the Σ55 (9-52)[11-2] symmetric tilt grain boundary in bcc Nb was studied in r2SCAN + Landauer transport (remark: this method missed its lab check), where its Sharvin-corrected specific resistance equals 0.650 fΩ m², its mean reflection coefficient for electrons equals 55.1 % and its ballistic Landauer conductance per unit area equals 0.8484 ×10¹⁵ S/m².
Within PBE0-D3(BJ)/SMD//B3LYP-D4, the silicon nitride wet-etch step in which H2O cleaves the Si-N bond of the model cluster Si(NH₂)₂F-NHSiH₃ in aqueous solution (6 additional explicit water molecules, pure water, associative mechanism) (remark: this method missed its lab check) is found to have a Gibbs energy change ΔG for forming the prereaction complex from the separated reactants at 25 °C of 8.7 kJ/mol, a G_rel of the 1st TS (forming Si–O bond, 25 °C, zero at separated reactants) of 40.1 kJ/mol, a Gibbs free energy of the first intermediate (adduct) relative to the separated reactants at 25 °C of 29.1 kJ/mol, a second-intermediate free energy referenced to the free reactants (adduct, 25 °C) of 46.0 kJ/mol, a free energy of adduct intermediate IM3 with respect to the isolated reactants at 25 °C of -31.5 kJ/mol and a ΔG(TS4) vs. separated reactants (H transfer, 25 °C) of 18.1 kJ/mol.
Within RPBE//rev-vdW-DF2, the reaction NbCp(CO)4* → Nb(cyclo[CCHCHCHCH])(CO)4* + H* on Si-terminated NbSi2(10-12) (remark: the surface itself rearranges; the barrier may be far too high, as the path may not begin at the reactant's lowest pose; only an estimate, as no saddle converged; the reactant is unbound in this method, so this means little) is found to have a transition-state energy relative to the adsorbed reactant of 1.20 eV.
Within scalar-relativistic r2SCAN, an isolated pair of neutral Si and Lu atoms (lowest electronic state found) is found to have a HOMO energy at 2 Å of -4.03 eV and a HOMO energy at 2.2 Å of -4.16 eV.
the isolated neutral Ge–Lu diatomic system (lowest-energy spin-unrestricted solution found) was studied in scalar-relativistic r2SCAN, where its mean-square total spin ⟨S²⟩ at a distance of 2.4 Å equals 3.83.
1,3-diisopropylimidazol-2-ylidene adsorbed on clean TiN(100) surface (10 Pa gas pressure, 1.16 nm² cell) was studied in transition-state theory on r2SCAN+rVV10 (remark: not checked against measurements; crowded by its periodic images), where its log10 of the fractional coverage of physisorbed or chemisorbed intact molecules in equilibrium with the gas at 250 °C, not counting reactions equals 0.0.
Within LAK on r2SCAN geometries, an O atom (bonded to 2 In and 1 Ga; 2.73 Å from the defect) at an O vacancy holding one H (charge -1; as H on metal; the missing O was bonded to 1 In, 2 Ga and 1 Zn; nearest metals Ga at 1.8 Å, Ga at 2.1 Å, In at 2.3 Å, Zn at 2.4 Å and In at 3.7 Å) in am-InGaZnO₄ (remark: such values missed their lab check; a learned potential made the glass; metals trap two of the electrons, and in HSE06 such forms are almost never as stable as charge +1) is found to have a nuclear quadrupole coupling constant C_Q of ¹⁷O of 4.38 MHz.
Within r2SCAN+rVV10, the reaction Si-O + H2O → Si-OH + H-O of one molecule with one Si-O bond in organosilicate glass (SiCOH) with one methyl group to each Si (modelled as Si22C22O33H66) (at one 1.63 Å bond picked as typical, with the attacked Si bonded to 3 O and 1 C, and the leaving O to 2 Si at an angle of 148° to the bond, with the molecule beside it, before it reacts) (remark: the glass is a bond-switching model) is found to have a d(Si–O) between the attacked and leaving atoms of 1.62 Å, a distance from the molecule-derived O to the attacked Si site of 3.35 Å, a distance between the O of the molecule and the transferred H of 0.97 Å and a distance of the transferred hydrogen atom from the leaving oxygen atom of 4.49 Å.
A Zn atom (with a share of the trapped electrons; neighbours O at 1.96, 2.06 and 2.07 Å; nearest metal In at 2.62 Å; 2.63 Å from the defect) at interstitial H (charge -1; as a hydroxyl; nearest metals Zn at 2.3 Å, Zn at 2.6 Å, Zn at 2.6 Å, Zn at 2.6 Å and Zn at 2.7 Å) in amorphous In-Zn-O with In:Zn = 1:2 was studied in r2SCAN ΔSCF (remark: not checked against measurements; a learned potential made the glass; it may ionize in a larger cell; metals trap two of the electrons, and in HSE06 such forms are almost never as stable as charge +1; without the cell's charged background, about 0.2 eV higher per unit of positive charge), where its Zn 2p core-level binding energy shift relative to the Zn average in the defect-free film equals -0.03 eV.
RhF₄ adsorbed on the Rh (111) facet was studied in r2SCAN+rVV10//rev-vdW-DF2 (remark: the same calculation in rev-vdW-DF2 missed its lab check on binding energies; the slab's lower magnetic state isn't used), where its harmonic free energy of adsorption at 10 Pa and 200 °C equals -3.21 eV, its harmonic free energy of adsorption at 10 Pa and 300 °C equals -2.94 eV and its harmonic free energy of adsorption at 10 Pa and 400 °C equals -2.67 eV.
the gas-phase dissociative electron attachment e⁻ + Zr(CH2Ph)Cl3 → Zr(CH2Ph)Cl2⁻ (rearranged) + Cl was studied in B2GP-PLYP-D3(BJ)//ωB97X-D3(BJ) (remark: not checked against measurements), where its Eth (thermochemical, 0 K) equals 2.88 eV.
Within PBE0-D3(BJ)//ωB97X-D3(BJ), the gas-phase dissociative ionization e⁻ + MoO2Cl2(OMe2) → MoOCl2(OMe2) + O⁺ + 2 e⁻ (remark: not checked against measurements) is found to have an Eth (thermochemical, 0 K) of 19.29 eV.
[Ga(C₃H₄N₂)(OH)(H₂O)₄]2+ in water (octahedral, singlet, ligand bound by 1 ring N, protonated at ring N; ligand, in any protonation state: imidazole) was studied in B3LYP-D4/C-PCM with no outer waters, where its O-H bond distance (most positive H) equals 0.973 Å, its ZPE equals 490.2 kJ/mol and its Ga coordination number equals 6.
Within r2SCAN molecular dynamics, a primary Si recoil in SiGe (space group No. 216) (primary knock-on atom with 4 bonds to Ge, initial kinetic energy 22.6 eV, directed along [1 1 0.17], 28° from head-on with a bonded neighbor, aimed 0.5 Å wide of the Si atom 3.9 Å ahead, one 144-atom simulation at 0 K) is found to have a displacement of the primary knock-on atom from its lattice site at 3.64 fs of 0.45 Å, a displacement of the primary knock-on atom from its lattice site at 5.53 fs of 0.67 Å, a displacement of the primary knock-on atom from its lattice site at 7.56 fs of 0.89 Å, a displacement of the primary knock-on atom from its lattice site at 11.11 fs of 1.21 Å, a displacement of the primary knock-on atom from its lattice site at 16.4 fs of 1.57 Å and a displacement of the primary knock-on atom from its lattice site at 25.16 fs of 2.18 Å.
Within LAK on r2SCAN geometries, an O atom (neighbours Zn at 1.92 Å (which has 4 O), Zn at 1.99 Å (3 O), Zn at 1.99 Å (5 O), Zn at 2.04 Å (4 O); 2.59 Å from the defect) at interstitial H (charge -1; as H on metal; nearest metals Zn at 1.7 Å, Zn at 1.7 Å, Zn at 2.6 Å, Ga at 2.6 Å and Zn at 3.4 Å) in amorphous Ga-Zn-O with Ga:Zn = 1:2 (remark: such values missed their lab check; a learned potential made the glass; usually not the lowest form at this charge) is found to have a nuclear quadrupole coupling constant C_Q of ¹⁷O of 2.77 MHz and a quadrupole asymmetry parameter η of 0.46.
trisilylamine adsorbed on a free monolayer of MoS2, with one top S in 16 missing (undissociated, 0.72 molecules/nm²) was studied in r2SCAN+rVV10, where its Q_Bader(adsorbate), net equals 0.00 e and its vacuum-level change caused by the adsorbate equals -0.02 eV.